{"compound": "scandium nickel silicide ScNi3Si2", "space_group": "C2/m, #12", "system": "(11-3) surface", "method": "the study of adsorption in HSE06 (starting from r2SCAN's structures)", "adsorption energy of H by HSE06 [eV]": -0.80, "adsorption energy of CH3 by HSE06 [eV]": 0.20, "adsorption energy of H less that of CH3 by HSE06 [eV]": -1.00}
{"compound": "beta′-MoO3", "space_group": "P21/c", "system": "(001) surface", "method": "the study of adsorption in HSE06 (starting from r2SCAN's structures)", "adsorption energy of H by HSE06 [eV]": -0.74}
{"compound": "Ag3Zn4F12", "space_group": "Im-3", "system": "(110) surface", "method": "the study of adsorption in HSE06 (starting from r2SCAN+rVV10's structures)", "adsorption energy of H by HSE06 [eV]": -1.85}
{"compound": "silver cadmium indium selenide AgCd2InSe4", "space_group": "I-42m, #121", "system": "(101) surface", "method": "the study of adsorption in HSE06 (starting from r2SCAN+rVV10's structures)", "remark": "at this coverage", "adsorption energy of H by HSE06 [eV]": 1.06}
{"compound": "hafnium niobium carbide HfNbC2", "space_group": "R-3m, #166", "system": "(10-14) surface", "method": "the study of adsorption in HSE06 (starting from r2SCAN's structures)", "adsorption energy of H by HSE06 [eV]": -0.16, "adsorption energy of S by HSE06 [eV]": -0.99, "adsorption energy of H less that of S by HSE06 [eV]": 0.84}
{"compound": "Zr9Re4B", "space_group": "P63/mmc", "system": "(10-10) surface", "method": "the study of adsorption in HSE06 (starting from r2SCAN's structures)", "remark": "on one of two sides that nearly tie", "adsorption energy of H by HSE06 [eV]": -1.397}
{"compound": "(001) Zr3GeAs5 surface", "space_group": "Pm, #6", "method": "the study of adsorption in HSE06 (starting from r2SCAN's structures)", "adsorption energy of H by HSE06 [eV]": -0.19, "adsorption energy of S by HSE06 [eV]": -1.43, "adsorption energy of H less that of S by HSE06 [eV]": 1.24}
{"compound": "cadmium zinc oxide Cd2ZnO3", "space_group": "Cmc21, #36", "system": "(010) surface", "method": "the study of adsorption in HSE06 (starting from r2SCAN's structures)", "remark": "at this coverage", "adsorption energy of H by HSE06 [eV]": -0.736}
{"compound": "yttrium molybdenum boride YMoB4", "space_group": "Pbam, #55", "system": "(110) surface, slab: large", "method": "the study of adsorption in HSE06 (starting from r2SCAN+rVV10's structures)", "adsorption energy of H by HSE06 [eV]": -1.54}
{"compound": "(010) Cu2HgSiTeS3 surface", "space_group": "Cm, #8", "method": "the study of adsorption in HSE06 (starting from r2SCAN's structures)", "remark": "at this coverage", "adsorption energy of H by HSE06 [eV]": 0.28}
{"compound": "magnesium zinc oxide Mg2ZnO3", "space_group": "P-3m1, #164", "system": "(10-12) surface", "method": "the study of adsorption in HSE06 (starting from r2SCAN's structures)", "remark": "at this coverage", "adsorption energy of H by HSE06 [eV]": 1.40}
{"compound": "(001) beta-NdIr2Si2 surface", "method": "the study of adsorption in HSE06 (starting from r2SCAN's structures)", "adsorption energy of H by HSE06 [eV]": -0.843, "adsorption energy of CO by HSE06 [eV]": -2.36, "adsorption energy of H less that of CO by HSE06 [eV]": 1.52}
{"compound": "titanium aluminum carbide Ti3AlC4", "space_group": "Pm-3m, #221", "system": "(100) surface", "method": "the study of adsorption in HSE06 (starting from r2SCAN's structures)", "remark": "on one of two sides that nearly tie", "adsorption energy of H by HSE06 [eV]": -1.46, "adsorption energy of H less that of S by HSE06 [eV]": 0.25}
{"compound": "NbCrSi", "space_group": "P-62m", "system": "(11-21) surface", "method": "the study of adsorption in HSE06 (starting from r2SCAN's structures)", "adsorption energy of H by HSE06 [eV]": -1.04, "adsorption energy of S by HSE06 [eV]": -2.50, "adsorption energy of H less that of S by HSE06 [eV]": 1.46}
{"compound": "Ti3SnO", "space_group": "Cmcm", "system": "(130) surface", "method": "the study of adsorption in HSE06 (starting from r2SCAN's structures)", "adsorption energy of H by HSE06 [eV]": -1.34}
{"compound": "Hf2NiGa3", "space_group": "Cm", "system": "(20-1) surface", "method": "the study of adsorption in HSE06 (starting from r2SCAN's structures)", "remark": "on one of two sides that nearly tie", "adsorption energy of H by HSE06 [eV]": -0.47}